Calculated properties

## Bi2PtIn2 in C2/c, under biaxial strain of +3.6% in the (001) plane
DFT (PBE) results
longest Bi–neighbour distance in the first coordination sphere: 2.987 Å
out-of-plane strain normal to (001): -4.661 %

## polarite (PdBi), under biaxial strain of +1.6% in the (100) plane
DFT (PBEsol) results
longest Bi–neighbour distance in the first coordination sphere: 3.408 Å
out-of-plane strain normal to (100): -2.274 %

## BiCuSCl2 in Cmcm, -1% [100] uniaxial strain
PBE+D3(BJ) results
longest Bi–neighbour distance in the first coordination sphere: 3.122 Å
⟨ε_⊥⟩: 0.401 %

## BiSb3Se4Te2 in Pm, under biaxial strain of +2.4% in the (001) plane
PBE+D3(BJ) results
longest Bi–neighbour distance in the first coordination sphere: 3.189 Å
out-of-plane strain normal to (001): -2.700 %

## BiVSe4 in Cm, at 2 GPa
PBE+D3(BJ) results
longest Bi–neighbour distance in the first coordination sphere: 2.912 Å
change in cell volume: -3.938 %

## Bi2Cs3 in C2/c, +0.5% [100] uniaxial strain
DFT (PBEsol) results
longest Bi–neighbour distance in the first coordination sphere: 2.940 Å
⟨ε_⊥⟩: -0.155 %

## Bi4AsO4I in C2/m, +0.75% [001] uniaxial strain
DFT (r2SCAN) results
longest Bi–neighbour distance in the first coordination sphere: 2.455 Å
⟨ε_⊥⟩: -0.153 %

## Cd3PBi in Cmme, at 0.5 gigapascals
DFT (PBEsol) results
longest Bi–neighbour distance in the first coordination sphere: 3.287 Å
change in cell volume: -1.048 %

## BiAlCr2 in P21, under biaxial strain of +2% in the (001) plane
DFT (LDA) results
longest Bi–neighbour distance in the first coordination sphere: 3.260 Å
out-of-plane strain normal to (001): -2.134 %

## MnBiS2Cl in C2/m, +1% biaxial strain in the (001) plane
DFT (PBEsol) results
longest Bi–neighbour distance in the first coordination sphere: 2.951 Å
out-of-plane strain normal to (001): -0.783 %

## CuMn2BiTe4 in Cm, +1.5% biaxial strain in the (010) plane
DFT (PBE) results
longest Bi–neighbour distance in the first coordination sphere: 3.149 Å
out-of-plane strain normal to (010): -1.750 %

## In2Al2PBi3 in Pmm2, +2.4% biaxial strain in the (010) plane
DFT (PBEsol) results
longest Bi–neighbour distance in the first coordination sphere: 2.904 Å
out-of-plane strain normal to (010): -1.827 %